First-principles data

Within r2SCAN, Rh2FeSi in I4/mmm, no. 139 is found to have a maximum on-site magnetic moment of 3.30 μ_B, a μ_0M of 0.93 T, an abs(P(E_F)) of 15 % and a min(E_non-FM) − E_FM of 86 meV per magnetic atom.